Li₇BiGa₄O₁₂ (Pmn2₁) by r2SCAN+rVV10 -> mean atomic volume 10.8 Å^3/atom
Ni₃Al₂ (P1̄) by DFT (r2SCAN) -> mean atomic volume 11.5 Å^3/atom
InGa₃Ge₂S₂ (Pc) by DFT (r2SCAN) -> mean atomic volume 23.4 Å^3/atom
pyrochlore Sc₂Ge₂O₇ by hybrid DFT (HSE06) -> mean atomic volume 10.0 Å^3/atom